DFT results

Formula, Symmetry, Theory, Remark, Formation energy per atom [eV atom⁻¹]
ZrSn3SSe7, P3m1, rVV10, -, -0.6
Cd₂Hg₂CaS₅, #44, HSE06, -, -0.8
SnAgMg, #194, PBEsol, -, -0.1
MoSnSe₄, #8, r²SCAN, doubtful: it includes the strain energy of another functional's geometry, -0.3
In₄NAs₃, #25, vdW-DF-cx, -, -0.1
Au₂Ca₃, #164, PET-MAD-S 1.6 (machine-learned potential), -, -0.7
TaMoPt4, Pmmm, r²SCAN, -, -0.6
AuAl3P4, P3m1, SG4, -, -0.3